Co1 Fe1 Ti1 V1 (space group F$\bar{4}$3m) | DFT-PBEsol | near-Fermi-level density of states (DOS, window half-width ≈ 0.2 eV): 0.956 states/eV per atom | average Fermi velocity: 2.385 10⁵ m/s | spin polarization near E$_{F}$: 57.69 % | shear modulus (VRH average): 69.66 GPa | E$_{VRH}$: 188.7 GPa | stiffness matrix element C11: 305.4 GPa
Ag3 Rh1 Zn4(110) surface (space group P4/mmm), film thickness 4.3 Å | HISS (remark: doubtful) | near-Fermi-level density of states (DOS, window half-width ≈ 0.2 eV): 0.220 states/eV per atom
ThFe2Si2 (space group I4/mmm), (100) surface, 6.0 Å film | DFT-r2SCAN | near-Fermi-level density of states (DOS, window half-width ≈ 0.2 eV): 0.713 states/eV per atom | spin polarization near E$_{F}$: -55.82 % | maximum spin magnetic moment on a single atom: 2.031 Bohr magnetons
Au3 Mg2 Ti1 (space group P4/mmm) | DFT-r2SCAN | near-Fermi-level density of states (DOS, window half-width ≈ 0.2 eV): 0.464 states/eV per atom | spin polarization near E$_{F}$: 15.33 % | maximum spin magnetic moment on a single atom: 0.937 Bohr magnetons
Ga2 Mg4 N1(110) surface (space group I4$_{1}$/amd), film thickness 7.5 Å | HSE12 (remark: doubtful) | near-Fermi-level density of states (DOS, window half-width ≈ 0.2 eV): 0.330 states/eV per atom
Sc6Se2S3 (space group C2/m), (010) surface, 11.0 Å film | DFT-HSE06 | near-Fermi-level density of states (DOS, window half-width ≈ 0.2 eV): 0.449 states/eV per atom
Al5 Ni1 Pd1 Sr1(010) surface (space group Imm2), film thickness 10.8 Å | DFT-PBEsol | near-Fermi-level density of states (DOS, window half-width ≈ 0.2 eV): 0.534 states/eV per atom
BaCaSb (space group P4/nmm), (100) surface, 12.3 Å film | DFT-PBEsol | near-Fermi-level density of states (DOS, window half-width ≈ 0.2 eV): 1.247 states/eV per atom
Sr3Mg2Al4 (space group C2/m), (010) surface, 7.2 Å film | DFT-r2SCAN | near-Fermi-level density of states (DOS, window half-width ≈ 0.2 eV): 0.621 states/eV per atom
Cu2 Sn3 (space group R$\bar{3}$c) | HISS | near-Fermi-level density of states (DOS, window half-width ≈ 0.2 eV): 0.332 states/eV per atom
Nb8 Sn1 (space group I4/mmm) | DFT-r2SCAN | near-Fermi-level density of states (DOS, window half-width ≈ 0.2 eV): 1.084 states/eV per atom
Ge2 Zn2 Zr1 (space group Cmcm) | MS-B86bl | near-Fermi-level density of states (DOS, window half-width ≈ 0.2 eV): 0.279 states/eV per atom
ZrPtGe (space group P63mc), (11-20) surface, 4.3 Å film | DFT-HSE06 | near-Fermi-level density of states (DOS, window half-width ≈ 0.2 eV): 0.266 states/eV per atom
LaY2Sc2 (space group P4/mbm) | DFT-HSE06 | near-Fermi-level density of states (DOS, window half-width ≈ 0.2 eV): 0.903 states/eV per atom
MnAu2Ag (space group I-4m2), (100) surface, 6.0 Å film | DFT-PBEsol | near-Fermi-level density of states (DOS, window half-width ≈ 0.2 eV): 0.490 states/eV per atom | maximum spin magnetic moment on a single atom: 4.238 Bohr magnetons
Pu1 Te2 (space group P4/nmm) | DFT-PBEsol | near-Fermi-level density of states (DOS, window half-width ≈ 0.2 eV): 2.417 states/eV per atom | spin polarization near E$_{F}$: 93.52 % | maximum spin magnetic moment on a single atom: 5.028 Bohr magnetons
Ta2Cr (space group I4/mmm) | OFR2 | near-Fermi-level density of states (DOS, window half-width ≈ 0.2 eV): 1.170 states/eV per atom | average Fermi velocity: 3.661 10⁵ m/s
Co2 Cu1 Ni1(11$\bar{2}$0) surface (space group R3m), film thickness 7.4 Å | DFT-HSE06 | near-Fermi-level density of states (DOS, window half-width ≈ 0.2 eV): 0.212 states/eV per atom | spin polarization near E$_{F}$: 15.90 % | maximum spin magnetic moment on a single atom: 2.265 Bohr magnetons
Mo3 Nb4 V2(10$\bar{1}$0) surface (space group P$\bar{3}$m1), film thickness 7.8 Å | DFT (LDA) | near-Fermi-level density of states (DOS, window half-width ≈ 0.2 eV): 1.122 states/eV per atom
As2 Mg1 Ni4(001) surface (space group P4$_{2}$/mnm), film thickness 7.3 Å | DFT-r2SCAN | near-Fermi-level density of states (DOS, window half-width ≈ 0.2 eV): 0.906 states/eV per atom
Au3 Mg2 Sn1 Sr3 (space group Amm2) | vdW-DF2 (remark: doubtful) | near-Fermi-level density of states (DOS, window half-width ≈ 0.2 eV): 0.571 states/eV per atom
Bi2 In1 Se4 (space group R$\bar{3}$m), nanosheet, number of layers: 1 | DFT (LDA) | near-Fermi-level density of states (DOS, window half-width ≈ 0.2 eV): 0.666 states/eV per atom
In1 Zn1 Zr2, (100)-oriented film, film thickness ca. 11 Å, Miller indices {110} in the underlying tetragonal lattice, Cd substitution at the outermost In positions | vdW-DF-cx | near-Fermi-level density of states (DOS, window half-width ≈ 0.2 eV): 1.122 states/eV per atom
half-Heusler MgCuSb(110) surface (space group F$\bar{4}$3m), film thickness 4.4 Å | DFT-PBEsol | near-Fermi-level density of states (DOS, window half-width ≈ 0.2 eV): 0.161 states/eV per atom